1. 10H-lead(II) iodide [No. 156]: r2SCAN+rVV10 E_B of the lowest-lying exciton with ionic screening included 0.0689 eV, radius of the lowest excitonic state with phonon screening 10.7 Å, phonon energy at which the cumulative ionic screening reaches 90% of its total 15 meV, relative reduction in the lowest exciton's binding energy due to phonon screening 47 %, ratio of direct exciton binding energy to highest polar phonon energy 4.53